First-principles data

Crystal	Case	Theory	Remark	Shortest lattice parameter of the pseudocubic cell [Å]	Second-longest pseudocubic lattice parameter [Å]	Pseudocubic long-axis length [Å]
Y,Ti-codoped t-ZrO2 (P42/nmc) with 6.25% Y and 3.12% Ti on the cation sublattice and 1.56% of O sites vacant for charge compensation	fully relaxed, single Zr29Y2TiO63 SQS	DFT (LDA)	not checked against measurements	5.048	5.048	5.090
tetragonal polymorph of Hf0.5Zr0.5O2 (P42/nmc) with 12.5% of its cation sites taken by Sc and 12.5% by Nb	fully relaxed, single Hf12Zr12Sc4Nb4O64 SQS	DFT-PBEsol	not checked against measurements	5.040	5.053	5.168
Cr-doped antipolar orthorhombic Pbca Hf0.5Zr0.5O2 with 6.25% Cr on the cation sites and 1.56% charge-compensating O vacancies on the O sites	fully relaxed, single Hf15Zr15Cr2O63 SQS	DFT (LDA)	not checked against measurements	4.966	5.003	5.162
HfO2, tetragonal, S.G. P42/nmc, 3.12% of cation sites occupied by C	fully relaxed, single Hf31CO64 SQS	DFT-HSE06	not checked against measurements; the tetragonal cell is distorted, and is tetragonal only on average	5.061	5.092	5.207
P21/c Hf0.5Zr0.5O2 with 18.8% of the cations replaced by Sn	fully relaxed, single Hf13Zr13Sn6O64 SQS	DFT (LDA)	not checked against measurements	5.072	5.139	5.254
antipolar orthorhombic (Pbca) ZrO2 with Ce on 12.5% of the cation sites, with the dopants clustered on neighbouring sites	stress-free, Zr28Ce4O64 cell	DFT-r2SCAN	-	5.102	5.151	5.303
tetragonal (P42/nmc) ZrO2 with Nb on 3.12% of the cation sites and N on 1.56% of the anion sites	stress-free, one quasi-random Zr31NbO63N cell	DFT-HSE06	not checked against measurements	5.073	5.073	5.204
Gd,Sc-codoped t-HfO2 (P42/nmc) with 3.12% Gd and 3.12% Sc on the cation sublattice and 1.56% of O sites vacant for charge compensation	fully relaxed, single Hf30GdScO63 SQS	DFT-PBEsol	not checked against measurements; the tetragonal cell is distorted, and is tetragonal only on average	5.058	5.088	5.164
tetragonal P42/nmc Hf0.5Zr0.5O2 with Nd substituting 18.8% of the cation sites and charge-compensating vacancies on 4.69% of the O sites	fully relaxed, single Hf13Zr13Nd6O61 SQS	DFT-HSE06	not checked against measurements; the tetragonal cell is distorted, and is tetragonal only on average; nearer to cubic than to tetragonal	5.169	5.179	5.197
aluminum and phosphorus co-doped HfO2, monoclinic P21/c polymorph, 6.25% and 6.25% of cation sites respectively	fully relaxed, single Hf28Al2P2O64 SQS	DFT (LDA)	not checked against measurements	5.074	5.082	5.250
substoichiometric antipolar Pbca Hf0.25Zr0.75O2 missing 3.12% of its oxygen atoms, with the vacancies uncompensated	fully relaxed, single Zr24Hf8O62 SQS	DFT (LDA)	not checked against measurements	4.978	5.001	5.203
antipolar o-Hf0.5Zr0.5O2 (Pbca)	in-plane lattice fixed to the polar phase's (111) plane at -2% biaxial strain, most stable orientation of this phase, one Hf16Zr16O64 special quasirandom structure	r2SCAN+rVV10	not checked against measurements	4.983	5.030	5.201
tetragonal P42/nmc Hf0.5Zr0.5O2 with Y substituting 6.25% of the cation sites and charge-compensating vacancies on 1.56% of the O sites	in-plane lattice fixed to the polar phase's (001) plane at 0% biaxial strain, most stable orientation of this phase, one Hf15Zr15Y2O63 special quasirandom structure	DFT-r2SCAN	not checked against measurements; the tetragonal cell is distorted, and is tetragonal only on average	5.067	5.113	5.278
monoclinic P21/c HfO2 with 9.38% cation-site Sr doping and 4.69% of O sites vacant for charge compensation	fully relaxed, single Hf29Sr3O61 SQS	DFT-PBEsol	not checked against measurements	5.156	5.187	5.320
tetragonal P42/nmc ZrO2 with Al substituting 6.25% of the cation sites and charge-compensating vacancies on 1.56% of the O sites	in-plane lattice fixed to the polar phase's (111) plane at +3% biaxial strain, most stable orientation of this phase, one Zr30Al2O63 special quasirandom structure	DFT (LDA)	not checked against measurements; the tetragonal cell is distorted, and is tetragonal only on average	5.066	5.073	5.177
antipolar Pbca phase of HfO2 with 6.25% of the cations replaced by Gd, another 6.25% by Sc and 3.12% of the O atoms removed for charge compensation	fully relaxed, single Hf28Gd2Sc2O62 SQS	DFT-r2SCAN	not checked against measurements	5.042	5.113	5.238